Simulation summary

vdW-DF gives monoclinic AgAuSe2 in C2/m (remark: doubtful: it relaxed to a cell whose proportions differ from the given one's by over 8%; without LO-TO splitting) a maximum zone-center phonon frequency (no LO-TO splitting) of 199 1/cm. DFT-PBEsol gives monoclinic Cu2HgSnSe3Te in Cm (ε_biax = -0.5% in the (010) plane) a density of states within about 0.2 eV of the Fermi energy of 0.089 states/eV per atom, an energy difference ΔE with respect to the unstrained lattice of 0.377 meV atom⁻¹ and an average in-plane stress (tensile positive) of -0.467 GPa. DFT-PBEsol gives orthorhombic AlIn3AsBi3 in Pmm2 a longitudinal wave speed cL in a polycrystal of 3.120 km/s, a S-wave velocity of the polycrystalline material of 1.624 km/s and a θD^el of 167.8 K. r2SCAN+D3(BJ) predicts that trigonal BiGaTeO6 in P312 has a lowest optical-branch frequency at the BZ center (negative for an imaginary mode) of 106.3 1/cm, a direction-averaged optical dielectric constant of 4.645, a long-wavelength index of refraction (isotropic average) of 2.155 and a birefringence n∥ − n⊥ relative to the optic axis of 0.011.